Na3BaCa2Sb2Bi (Amm2, No. 38) / PET-OMAD-S+D3(BJ) (machine-learned potential) / formation energy per atom -0.8 eV/atom
RbTlS5 (Cm, No. 8) / HISS / calculated largest gap near E_F 2.904 eV / calculated energy separation between the highest filled and lowest empty states 2.904 eV
BaCoGa6 (P4/mmm), Ru substituting for Co, 1 in 4 / PBEsol / density of states within about 0.4 eV of the Fermi energy 0.491 states/eV per atom
Ga2Al3P3Sb2 (Imm2, No. 44) / PBEsol / formation energy per atom -0.3 eV/atom